Computed values

| Crystal | Symmetry | System | Method | Remark | Result |
|---|---|---|---|---|---|
| Ti4Ag4Cu4AlGa3 | P-43m, #215 | - | TM | doubtful: it includes the strain energy of another functional's geometry | mixing energy relative to TiAgCuAl and TiAgCuGa in the F-43m structure 0.024 meV atom⁻¹ |
| In2Ga3Sb5 | F222, #22 | mercury at the gallium position (Hg_Ga) (site 2 of 2), 1 of 9 replaced | TM | doubtful: it includes the strain energy of another functional's geometry | substitution energy E_sub 0.84 eV |
| Mg2PbSe2Te | Cmc21 | - | DFT (r2SCAN) | doubtful: the result may have an error that comes from the set-up or the analysis | conduction-band effective mass 0.53 m_e |
| Sn2BiSbSe2S3 | Cm, #8 | - | PET-OMAD-S+D3(BJ) (machine-learned potential) | - | polycrystalline shear modulus in the Voigt-Reuss-Hill approximation 20.75 GPa; aggregate Young's modulus Y (VRH) 54.28 GPa; maximum phonon frequency at Γ (simulation cell) 236.8 cm^-1; mixing energy relative to Sn2BiSbSe5 and Sn2BiSbS5 in the Cm structure 2.509 meV atom⁻¹; Poisson's ratio ν_H in the Hill approximation 0.308; longitudinal wave velocity of the polycrystalline aggregate 3.502 km/s |
| Ta2MoCo8Ni | P3m1, #156 | - | hybrid DFT (HSE06) | - | density of states within about 0.4 eV of the Fermi energy 0.424 states/eV per atom; spin polarization near the Fermi level -14.32 %; largest single-site spin moment (m_max) 2.071 μB |
| Mg3Pd12Ga | P4/mmm, #123 | - | rev-vdW-DF2 | - | density of states within about 0.4 eV of the Fermi energy 0.830 states/eV per atom |
| Sb6TeO12 | R-3, #148 | - | HSE06+D3 | - | volume 16.7 A^3/atom |
| Ba2RuAlO6 | R-3m, #166 | neutral ruthenium antisite on the aluminum site (Ru_Al) (site 2 of 2), calculated in a cell of 40 atoms | hybrid DFT (HSE06) | not the ground state | calculated highest occupied to lowest unoccupied eigenvalue gap 0.922 eV; net spin magnetic moment per cell 11 μB; largest single-site spin moment (m_max) 1.786 μB |